According to r²SCAN, La$_{2}$MgAg in P4/mmm has a quadrupole coupling size (Mg) of 2.68 MHz, a highest NQR line (Mg) of 0.805 MHz, a field gradient Vzz (Ag) of -2.94 ×10²¹ V/m² and a field gradient's asymmetry (Ag) of 0.00.
At the r2SCAN+rVV10 level, InGa$_{2}$Bi$_{2}$ in P4/mbm shows a quadrupole coupling size (Ga) of 2.94 MHz, a highest NQR line (Ga) of 1.62 MHz, a field gradient Vzz (Bi) of -23.7 ×10²¹ V/m², a field gradient's asymmetry (Bi) of 0.43, a quadrupole coupling size (Bi) of 242 MHz and a highest NQR line (Bi) of 39.7 MHz.